First-principles data

r2SCAN+U+rVV10 run on Cs2SrCrCl6 [I4/mmm] finished: net magnetic moment μ = 0.00 μ_B/atom
r²SCAN run on ZrCoZn2 [Cmcm] finished: atomic volume = 15.1 Å³/atom
r²SCAN run on Pt4Sn12Bi [Im-3] finished: average volume of platinum atoms by Bader partitioning = 25.0 Å^3, average volume of tin atoms by Bader partitioning = 25.1 Å^3, average volume of bismuth atoms by Bader partitioning = 31.2 Å^3
r²SCAN run on Hf2PdCu3 [P4mm] finished: elastic shear modulus = 57.7 GPa, Young's modulus = 154 GPa, Poisson's ratio = 0.33, density = 11.7 g/cc, hydrostatic bulk modulus = 155 GPa, universal anisotropy index A^U = 1.8
r2SCAN+rVV10 run on Rb2MnTiS4 [Fddd] finished: electron effective mass along a = 1.2 m_e, electron mass parallel to the b-axis = 3.5 m_e
r²SCAN run on NpPt5Si [P4/mmm], 237Np Mössbauer effect finished: Np isomer shift relative to NpAl2 = -20 mm/s
r²SCAN run on LaNi2Zn9 [I41/amd] finished: Zn 3d orbital occupancy per atom = 10, centre of gravity of the occupied Zn 3d states with respect to the Fermi energy = -7.43 eV
r²SCAN run on YSc3Se6 [P21/m] finished: atomic volume = 23.8 Å³/atom
r²SCAN run on Zr2AuGa2 [C2/m] finished: unscreened Drude plasma energy = 3.20 eV, lowest principal unscreened plasma frequency = 2.86 eV, position of the lowest plasmon resonance = 14.88 eV, solar absorptivity of the opaque material = 46 %, visible light transmittance of a 10 nm film = 29 %, hyperbolic bandwidth = 0.00 eV
r²SCAN run on CsPm(SeO4)2 [P-3] finished: average volume of cesium atoms by Bader partitioning = 37.8 Å^3, average volume of promethium atoms by Bader partitioning = 16.6 Å^3, average volume of selenium atoms by Bader partitioning = 8.5 Å^3, average volume of oxygen atoms by Bader partitioning = 19.0 Å^3
r²SCAN run on Ca2AgGa [Fm-3m] finished: optical reflectivity R at 450 nm = 51 %, optical reflectivity R at 550 nm = 40 %, optical reflectivity R at 633 nm = 44 %, optical reflectivity R at 650 nm = 49 %
r2SCAN+rVV10 run on C10H6N4O5Zn [P-1] finished: E_hull = 207 meV per atom, cohesive energy = 5.27 eV atom⁻¹, density = 2.28 g/cc
HSE06 run on C32H24N2O14Rh2 [P-1] finished: size of the largest magnetic moment inside any oxygen atomic sphere = 0.57 Bohr magnetons
r²SCAN run on TiNi10B3 [Fm-3m] finished: optical reflectivity R at 450 nm = 53 %, optical reflectivity R at 550 nm = 58 %, optical reflectivity R at 633 nm = 63 %, optical reflectivity R at 650 nm = 63 %
r²SCAN run on HoSe2 [P4/nmm] finished: incompressibility = 85 GPa
r²SCAN run on GdMgCu [P-62m] finished: gadolinium 5d density of states at the Fermi energy per eV per gadolinium atom = 1.40, gadolinium 4f density of states at the Fermi energy per eV per gadolinium atom = 0.050, copper 3d density of states at the Fermi energy per eV per copper atom = 0.095